SnSSe (space group P63mc) (+3% (0001) biaxial strain, out-of-plane dimension fixed) was studied in DFT-LDA, where its energy relative to the unstrained structure equals 19.21 meV/atom and its average in-plane stress (tensile positive) equals 4.108 GPa.
Within PET-OMAD-S (machine-learned potential), HfWMn4 (space group F-43m) (under uniaxial strain of +4.5% in the [111] direction, other dimensions fixed) is found to have an energy relative to the unstrained structure of 23.00 meV/atom and a uniaxial stress (tension positive) of 12.36 GPa.
Cu3Pd3In2SnSb (space group Pm) (ε_biax = +0.5% in the (001) plane) was studied in SevenNet-0 (machine-learned potential), where its energy relative to the unstrained structure equals 0.288 meV/atom and its average in-plane stress (tensile positive) equals 0.500 GPa.
Within DFT-LDA, nitrous oxide (space group Pnma) (+1.12% shear, axes [001] and [100]) is found to have an energy relative to the unstrained structure of -8.565 meV/atom and a shear stress σs of 0.077 GPa.
CrVZrN3 (space group P3m1) (ε_biax = +0.75% in the (0001) plane) was studied in DFT-LDA, where its energy relative to the unstrained structure equals 1.626 meV/atom and its average in-plane stress (tensile positive) equals 3.544 GPa.
ordered Hg0.6Zn0.4S (space group R3m) (ε_biax = +1% in the (11-20) plane) was studied in Stillinger-Weber (force field), where its energy relative to the unstrained structure equals 1.732 meV/atom and its average in-plane stress (tensile positive) equals 1.183 GPa.
MnNi5 (space group P-62m) (-2.25% (0001) biaxial strain, out-of-plane dimension fixed) was studied in MACE-MPA-0 (machine-learned potential), where its energy relative to the unstrained structure equals 16.13 meV/atom and its average in-plane stress (tensile positive) equals -11.06 GPa.
Within rigid-ion Morse (force field), ordered MgZr0.5Ti0.5O3 (space group R3) (ε_biax = -2.4% in the (11-20) plane) is found to have an energy relative to the unstrained structure of 14.42 meV/atom and an average in-plane stress (tensile positive) of -8.991 GPa.